Calculated properties

Ir3Ba on amorphous HfO2 by r2SCAN with HSE06 band edges (remark: a learned potential made the glass; doubtful) => p-type barrier height 4.096 eV
PtRe/amorphous HfSiO4 gate stack by r2SCAN with HSE06 band edges (remark: a learned potential made the glass; doubtful) => p-type barrier height 3.901 eV
4H-SiC channel with an amorphous TiZrO4 dielectric by r2SCAN with hybrid band edges (remark: a learned potential made the glass) => VBO (barrier for holes from 4H-SiC into TiZrO4) 2.06 eV
crystalline Pt3Ag on amorphous ZrO2 with 7 O/nm² between them by r2SCAN with HSE06 band edges (remark: a learned potential made the glass; doubtful) => p-type barrier height 1.499 eV
WZr/amorphous SiO2 gate stack by r2SCAN with HSE06 band edges (remark: a learned potential made the glass; doubtful) => p-type barrier height 5.509 eV
crystalline Os/amorphous HfO2 gate stack, interfacial oxygen 4.5 nm⁻² by r2SCAN with HSE06 band edges (remark: a learned potential made the glass; doubtful) => p-type barrier height 2.865 eV
largely disordered BaIr/amorphous HfO2 gate stack, interfacial oxygen 4.5 nm⁻² by r2SCAN with HSE06 band edges (remark: a learned potential made the glass; doubtful) => p-type barrier height 4.551 eV
Y3Ir/amorphous HfO2 gate stack by r2SCAN with HSE06 band edges (remark: a learned potential made the glass; doubtful) => p-type barrier height 4.583 eV